At the MACE-MPA-0 (machine-learned potential) level, RuNi3Si2 (space group No. 99) (remark: without LO-TO splitting) shows a highest phonon wavenumber at q = 0 (without LO–TO splitting) of 372 1/cm. At the PET-OMat-S+D3(BJ) (machine-learned potential) level, ZrHf2S2Se4 (space group No. 156) (remark: without LO-TO splitting) shows a highest phonon wavenumber at q = 0 (without LO–TO splitting) of 325 1/cm. According to PET-MAD-S 1.6 (machine-learned potential), ZnCdSn3O8 (space group Cm) (+1% uniaxial strain along [010]) has a V/N of 13.1 Å3/atom. At the HSE06 level, BeAl2Te3Se (space group P1) (remark: doubtful: it includes the strain energy of another functional's geometry) shows a mixing energy relative to BeAl2Te4 and BeAl2Se4 in the I-4 structure of 14.73 meV atom⁻¹. According to r2SCAN, La6Ti3O2 (space group I4/mmm) has a lowest q = 0 optical phonon frequency ν_opt (minus sign if imaginary) of 43.24 1/cm. According to CHGNet 0.3.0 (machine-learned potential), MnRh (space group Pm-3m) (+2.4% biaxial strain in the (110) plane, other dimensions held) has a strain energy of 10.04 meV atom⁻¹ and a direction-averaged in-plane stress σ_ip (positive for tension) of 4.252 GPa. According to PBEsol, LaLuTa2O8 (space group No. 5) (remark: doubtful) has a CBM effective mass of 1.43 mₑ. At the HSE06 level, HfRhPdSn (space group F-43m) shows a lowest q = 0 optical phonon frequency ν_opt (minus sign if imaginary) of 51.08 1/cm.